Computed values

compound  symmetry  method  Sm RMS displacement per axis at 0 K [Å]  Sn RMS displacement per axis at 0 K [Å]  O RMS displacement per axis at 0 K [Å]
Sm2Sn2O7  Fd-3m  r2SCAN meta-GGA  0.033  0.029  0.054